| Formula | Space group | Case | Functional | Result |
|---|---|---|---|---|
| NaSb5O8 | P-1, triclinic | - | r2SCAN with spin–orbit coupling | spin splitting ΔEVB 0.00 meV; linear-in-k valence-band spin-splitting parameter 0.00 eV Å; conduction-band spin splitting 0.00 meV; SOC-induced spin-splitting parameter α (conduction band) 0.00 eV Å |
| CeMnPuO6 | P4_2nm, tetragonal | - | r2SCAN+U | closest Mn–O contact distance 1.97 Å; closest Pu–O contact distance 2.05 Å; closest Ce–O contact distance 2.18 Å |
| Ba2AgSn | P21/m | 119Sn Mössbauer spectrum | r²SCAN | isomer shift at Sn nuclei (CaSnO3 or SnO2 standard) 1.96 mm/s; Sn Mössbauer ΔEQ 0.66 mm/s; tin electric field gradient (Vzz) -7.82 ×10²¹ V/m²; η of the EFG at Sn 0.31 |
| SrAg2Sb2 | P4/nmm, tetragonal | - | r2SCAN+rVV10 | volume per atom 25.7 Å³/atom |